Calculated properties

crystal, symmetry, case, functional, remark, result
calcium metaniobate (CaNb2O6), "Pbcn, #60", temperature: 300, PBEsol, -, "phonon thermal conductivity κ_ph in the best heat-conducting direction at 300 K (Boltzmann transport, PBEsol functional) 5.04 W m⁻¹ K⁻¹; average lattice thermal conductivity of the isotopically pure crystal at 300 K (BTE, PBEsol) 3.53 W m⁻¹ K⁻¹; relative contribution of four-phonon processes to the scattering of heat-carrying modes at 300 K, from the Boltzmann transport equation with the PBEsol functional 7.1 %; thermal-conductivity-weighted median phonon mean free path Λ_50 at 300 K (Boltzmann transport, PBEsol) 16.6 nm; κ_L along a at 300 K (PBEsol, phonon BTE) 2.74 W m⁻¹ K⁻¹; b-axis lattice thermal conductivity κ_lat at 300 K (PBEsol, phonon BTE) 2.67 W m⁻¹ K⁻¹"
GaGe2Sb, "I-42d, #122", temperature: 300, PBEsol, without scattering by electrons, "phonon thermal conductivity κ_ph in the best heat-conducting direction at 300 K (Boltzmann transport, PBEsol functional) 17.29 W m⁻¹ K⁻¹; average lattice thermal conductivity of the isotopically pure crystal at 300 K (BTE, PBEsol) 17.41 W m⁻¹ K⁻¹; κ_L along a at 300 K (PBEsol, phonon BTE) 17.29 W m⁻¹ K⁻¹; b-axis lattice thermal conductivity κ_lat at 300 K (PBEsol, phonon BTE) 17.29 W m⁻¹ K⁻¹; κ_lat,c (300 K, BTE, PBEsol) 16.18 W m⁻¹ K⁻¹"
monoclinic BiSrO3, -, temperature: 300, PBEsol, -, "phonon thermal conductivity κ_ph in the best heat-conducting direction at 300 K (Boltzmann transport, PBEsol functional) 1.85 W m⁻¹ K⁻¹; average lattice thermal conductivity of the isotopically pure crystal at 300 K (BTE, PBEsol) 1.78 W m⁻¹ K⁻¹; relative contribution of four-phonon processes to the scattering of heat-carrying modes at 300 K, from the Boltzmann transport equation with the PBEsol functional 18.6 %; thermal-conductivity-weighted median phonon mean free path Λ_50 at 300 K (Boltzmann transport, PBEsol) 18.7 nm; κ_L along a at 300 K (PBEsol, phonon BTE) 1.81 W m⁻¹ K⁻¹; b-axis lattice thermal conductivity κ_lat at 300 K (PBEsol, phonon BTE) 1.72 W m⁻¹ K⁻¹"
sulvanite-type NbCu3Te4, -, temperature: 300, PBEsol, -, "phonon thermal conductivity κ_ph in the best heat-conducting direction at 300 K (Boltzmann transport, PBEsol functional) 5.53 W m⁻¹ K⁻¹; average lattice thermal conductivity of the isotopically pure crystal at 300 K (BTE, PBEsol) 5.63 W m⁻¹ K⁻¹; relative contribution of four-phonon processes to the scattering of heat-carrying modes at 300 K, from the Boltzmann transport equation with the PBEsol functional 10.4 %; thermal-conductivity-weighted median phonon mean free path Λ_50 at 300 K (Boltzmann transport, PBEsol) 78.3 nm; κ_L along a at 300 K (PBEsol, phonon BTE) 5.53 W m⁻¹ K⁻¹; b-axis lattice thermal conductivity κ_lat at 300 K (PBEsol, phonon BTE) 5.53 W m⁻¹ K⁻¹"
ScInO3, P63cm, temperature: 300, PBEsol, -, "phonon thermal conductivity κ_ph in the best heat-conducting direction at 300 K (Boltzmann transport, PBEsol functional) 3.11 W m⁻¹ K⁻¹; average lattice thermal conductivity of the isotopically pure crystal at 300 K (BTE, PBEsol) 2.30 W m⁻¹ K⁻¹; relative contribution of four-phonon processes to the scattering of heat-carrying modes at 300 K, from the Boltzmann transport equation with the PBEsol functional 13.9 %; thermal-conductivity-weighted median phonon mean free path Λ_50 at 300 K (Boltzmann transport, PBEsol) 15.3 nm; κ_L along a at 300 K (PBEsol, phonon BTE) 1.86 W m⁻¹ K⁻¹; b-axis lattice thermal conductivity κ_lat at 300 K (PBEsol, phonon BTE) 1.86 W m⁻¹ K⁻¹"
B1 yttrium(III) nitride, -, temperature: 300, PBEsol, without scattering by electrons, "phonon thermal conductivity κ_ph in the best heat-conducting direction at 300 K (Boltzmann transport, PBEsol functional) 21.09 W m⁻¹ K⁻¹; average lattice thermal conductivity of the isotopically pure crystal at 300 K (BTE, PBEsol) 21.09 W m⁻¹ K⁻¹; κ_L along a at 300 K (PBEsol, phonon BTE) 21.09 W m⁻¹ K⁻¹; b-axis lattice thermal conductivity κ_lat at 300 K (PBEsol, phonon BTE) 21.09 W m⁻¹ K⁻¹; κ_lat,c (300 K, BTE, PBEsol) 21.09 W m⁻¹ K⁻¹"
BiLa3O6, "R-3, #148", temperature: 300, PBEsol, -, "phonon thermal conductivity κ_ph in the best heat-conducting direction at 300 K (Boltzmann transport, PBEsol functional) 2.76 W m⁻¹ K⁻¹; average lattice thermal conductivity of the isotopically pure crystal at 300 K (BTE, PBEsol) 2.63 W m⁻¹ K⁻¹; relative contribution of four-phonon processes to the scattering of heat-carrying modes at 300 K, from the Boltzmann transport equation with the PBEsol functional 11.6 %; thermal-conductivity-weighted median phonon mean free path Λ_50 at 300 K (Boltzmann transport, PBEsol) 33.4 nm; κ_L along a at 300 K (PBEsol, phonon BTE) 2.76 W m⁻¹ K⁻¹; b-axis lattice thermal conductivity κ_lat at 300 K (PBEsol, phonon BTE) 2.76 W m⁻¹ K⁻¹"
inverse trirutile WCr2O6, "P4_2/mnm, #136", temperature: 300, PBEsol, without scattering by spins, "phonon thermal conductivity κ_ph in the best heat-conducting direction at 300 K (Boltzmann transport, PBEsol functional) 20.61 W m⁻¹ K⁻¹; average lattice thermal conductivity of the isotopically pure crystal at 300 K (BTE, PBEsol) 20.33 W m⁻¹ K⁻¹; κ_L along a at 300 K (PBEsol, phonon BTE) 20.61 W m⁻¹ K⁻¹; b-axis lattice thermal conductivity κ_lat at 300 K (PBEsol, phonon BTE) 20.61 W m⁻¹ K⁻¹; κ_lat,c (300 K, BTE, PBEsol) 19.15 W m⁻¹ K⁻¹"
In3AgP2Te2, "P-4m2, #115", temperature: 300, PBEsol, without scattering by electrons, "phonon thermal conductivity κ_ph in the best heat-conducting direction at 300 K (Boltzmann transport, PBEsol functional) 3.36 W m⁻¹ K⁻¹; average lattice thermal conductivity of the isotopically pure crystal at 300 K (BTE, PBEsol) 2.80 W m⁻¹ K⁻¹; κ_L along a at 300 K (PBEsol, phonon BTE) 3.36 W m⁻¹ K⁻¹; b-axis lattice thermal conductivity κ_lat at 300 K (PBEsol, phonon BTE) 3.36 W m⁻¹ K⁻¹; κ_lat,c (300 K, BTE, PBEsol) 1.63 W m⁻¹ K⁻¹"
ilmenite-type ZnTiO3, R-3, temperature: 300, PBEsol, -, "phonon thermal conductivity κ_ph in the best heat-conducting direction at 300 K (Boltzmann transport, PBEsol functional) 5.91 W m⁻¹ K⁻¹; average lattice thermal conductivity of the isotopically pure crystal at 300 K (BTE, PBEsol) 5.60 W m⁻¹ K⁻¹; relative contribution of four-phonon processes to the scattering of heat-carrying modes at 300 K, from the Boltzmann transport equation with the PBEsol functional 11.3 %; thermal-conductivity-weighted median phonon mean free path Λ_50 at 300 K (Boltzmann transport, PBEsol) 31.7 nm; κ_L along a at 300 K (PBEsol, phonon BTE) 5.91 W m⁻¹ K⁻¹; b-axis lattice thermal conductivity κ_lat at 300 K (PBEsol, phonon BTE) 5.91 W m⁻¹ K⁻¹"
Cr3BO6, "Pnma, #62", temperature: 300, PBEsol, without scattering by spins, "phonon thermal conductivity κ_ph in the best heat-conducting direction at 300 K (Boltzmann transport, PBEsol functional) 32.99 W m⁻¹ K⁻¹; average lattice thermal conductivity of the isotopically pure crystal at 300 K (BTE, PBEsol) 27.90 W m⁻¹ K⁻¹; κ_L along a at 300 K (PBEsol, phonon BTE) 23.65 W m⁻¹ K⁻¹; b-axis lattice thermal conductivity κ_lat at 300 K (PBEsol, phonon BTE) 25.84 W m⁻¹ K⁻¹; κ_lat,c (300 K, BTE, PBEsol) 32.99 W m⁻¹ K⁻¹"
SnHgCu2TeS3, "Cm, #8", temperature: 300, PBEsol, without scattering by electrons, "phonon thermal conductivity κ_ph in the best heat-conducting direction at 300 K (Boltzmann transport, PBEsol functional) 2.28 W m⁻¹ K⁻¹; average lattice thermal conductivity of the isotopically pure crystal at 300 K (BTE, PBEsol) 2.07 W m⁻¹ K⁻¹; κ_L along a at 300 K (PBEsol, phonon BTE) 2.27 W m⁻¹ K⁻¹; b-axis lattice thermal conductivity κ_lat at 300 K (PBEsol, phonon BTE) 2.24 W m⁻¹ K⁻¹; κ_lat,c (300 K, BTE, PBEsol) 1.84 W m⁻¹ K⁻¹"
CaGaTiP3O12, "R3c, #161", temperature: 300, PBEsol, -, "phonon thermal conductivity κ_ph in the best heat-conducting direction at 300 K (Boltzmann transport, PBEsol functional) 1.79 W m⁻¹ K⁻¹; average lattice thermal conductivity of the isotopically pure crystal at 300 K (BTE, PBEsol) 1.73 W m⁻¹ K⁻¹; relative contribution of four-phonon processes to the scattering of heat-carrying modes at 300 K, from the Boltzmann transport equation with the PBEsol functional 29.7 %; thermal-conductivity-weighted median phonon mean free path Λ_50 at 300 K (Boltzmann transport, PBEsol) 6.5 nm; κ_L along a at 300 K (PBEsol, phonon BTE) 1.79 W m⁻¹ K⁻¹; b-axis lattice thermal conductivity κ_lat at 300 K (PBEsol, phonon BTE) 1.79 W m⁻¹ K⁻¹"